Computed values

At the MACE-MPA-0 (machine-learned potential) level, RuPtGaGe (space group F-43m) (remark: doubtful: the cell is unstable against strain in DFT) shows a second-order elastic constant C$_{11}$ of 180.8 GPa, a second-order elastic constant C$_{12}$ of 196.4 GPa and a second-order elastic constant C$_{44}$ of 19.69 GPa. According to PET-OMat-S (machine-learned potential), NiV (space group Pm$\bar{3}$m, No. 221) (remark: doubtful: the cell is unstable against strain in DFT) has a second-order elastic constant C$_{11}$ of 156.5 GPa, a second-order elastic constant C$_{12}$ of 193.7 GPa and a second-order elastic constant C$_{44}$ of 67.00 GPa. According to SevenNet-0 (machine-learned potential), RbLi2TeF (space group P4/mmm) has a second-order elastic constant C$_{11}$ of 45.15 GPa, a second-order elastic constant C$_{12}$ of 44.99 GPa, a second-order elastic constant C$_{13}$ of 9.82 GPa, a second-order elastic constant C$_{33}$ of 62.94 GPa and a second-order elastic constant C$_{44}$ of 5.95 GPa. At the PET-MAD-S 1.6 (machine-learned potential) level, CdZn2Ga (space group P4/mmm) shows a second-order elastic constant C$_{11}$ of 55.39 GPa, a second-order elastic constant C$_{12}$ of 64.92 GPa, a second-order elastic constant C$_{13}$ of 60.82 GPa, a second-order elastic constant C$_{33}$ of 139.7 GPa and a second-order elastic constant C$_{44}$ of 12.36 GPa.